Computed values

Sc3AsTe (space group P4/nmm) / r²SCAN (remark: the magnetic order is undecided) / largest site-resolved magnetic moment: 0.26 μB / magnetization: 0.03 T / magnitude of the spin polarisation of the Fermi-level density of states: 8 % / energy change from FM to the most stable non-FM ordering: 0.0 meV per magnetic atom
Tl2Zr8Te9 (space group R3m) / r2SCAN+rVV10 / total magnetic moment per atom: 0.0 μ_B/atom
Na3LiP4O12 (space group No. 5) / r²SCAN / shear modulus: 27 GPa / Young modulus: 67 GPa
PrNdF6 (space group Pmc21) / HSE06 (remark: 4f levels left out) / calculated VBM–CBM gap: 10.0 eV
LiRuO3 (space group No. 148) / r²SCAN / largest site-resolved magnetic moment: 1.44 μB / magnetization: 0.00 T / energy change from FM to the most stable non-FM ordering: -114 meV per magnetic atom
GdBiO3 (space group No. 148) / r²SCAN / particle elongation (Gibbs–Wulff construction): 1 / Wulff shape flatness: 2.63 / percentage area of the main crystallographic form in the equilibrium habit: 48 % / ⟨γ⟩_Wulff: 0.43 J m-2 / formation energy ΔEf for a 5 nm crystallite: -2.388 eV atom⁻¹ / sphericity of the Wulff shape: 0.78
AgSbS2 (space group Pnma) / HSE06 / calculated VBM–CBM gap: 2.0 eV; vs observed: AgSbS2 (phase not stated): band gap = 1.72 eV
Ca4Sb2Te (space group No. 122), neutral vacancy on the Te sublattice, at the Te-rich extreme / r2SCAN+rVV10 / E_form: 4.4 eV
BeAl2SnN4 (space group No. 31), (100) slab / r²SCAN / surface formation energy: 2.1 J m-2
Ba5SrMg2Si4O16 (space group No. 13) / a fit to the RPA's screening (on r2SCAN's bands) / inverse screening length: 1.39 Å⁻¹
Te24O49 (space group No. 1) / r2SCAN+rVV10 / volume per atom: 15 Å³/atom
OsSi2P4 (space group P1), elements: metals / r²SCAN / ΔE for the lowest-energy site swap of two unlike atoms: 3.56 eV
Ta2Ga3As (space group No. 38), (113) slab / r²SCAN / surface formation energy: 1.4 J m-2
HgGa2S3Br2 (space group No. 38), (010) slab / band alignment in G0W0 (on r2SCAN's bands) / IP (G0W0, most stable surface): 8.35 eV / G0W0 electron affinity: 5.12 eV
ordered Hg0.8Zn0.2Te (space group No. 160) / r2SCAN+rVV10 / total magnetic moment per atom: 0.0 μ_B/atom
Hf5Pt2Cu3In3Sn2 (space group No. 186) / r2SCAN+rVV10 / shear modulus: 66 GPa / Young modulus: 168 GPa
Ta2Te3 (space group No. 12) / r2SCAN+D4 / ρ: 9.22 g/cc / E_hull (compound itself excluded from the hull): -22 meV atom⁻¹ / total density of states (TDOS) at EF: 0.32 per eV per atom
Co9Ga8Sb2 (space group C2/m) / r²SCAN / volume per atom: 14 Å³/atom
RbGaH3 (space group No. 14), start: r²SCAN / G0W0@r2SCAN / minimum direct G0W0 band gap (r2SCAN starting point): 5.96 eV / difference between the direct and fundamental band gaps (G0W0 from r2SCAN): 0.00 eV
LiSr2CuAs2 (space group No. 187) / r2SCAN+rVV10 / bulk modulus: 55 GPa
skutterudite Sn3Ir2Se3, (10-11) slab / r2SCAN+rVV10 / surface formation energy: 1.1 J m-2
KLiO (space group No. 194) / HSE06 / calculated VBM–CBM gap: 4.2 eV
Ba3FeNb32O56 (space group No. 1) / r²SCAN (remark: the magnetic order is undecided) / largest site-resolved magnetic moment: 3.22 μB / magnetization: 0.04 T
LuYAl2O6 (space group Pmn21) / HSE06 / calculated VBM–CBM gap: 7.7 eV
Hf3Ge (space group I-4), (100) surface / r²SCAN / surface formation energy: 2.0 J m-2
tetragonal YSF / r²SCAN / E_form: -3.3 eV atom⁻¹
Ca23GeSb8(BO3)8 (space group No. 143), (0001) slab / r²SCAN (remark: perhaps lowered by a distortion) / surface formation energy: 0.8 J m-2
Fe2Pt (space group No. 139) / r²SCAN / calculated VBM–CBM gap: 0.0 eV
Mn4NiBi4 (space group No. 2) / r²SCAN (remark: the magnetic order is undecided) / total magnetic moment per atom: 0.0 μ_B/atom
Ta4Rh9Pt7 (space group No. 6), (110) slab / r²SCAN / surface formation energy: 2.3 J m-2
Li2MnN (space group P6/mmm) / r²SCAN / shear modulus: 56 GPa / Young modulus: 134 GPa
GaGeSe (space group R-3m) / vdW-DF-cx / total magnetic moment per atom: 0.0 μ_B/atom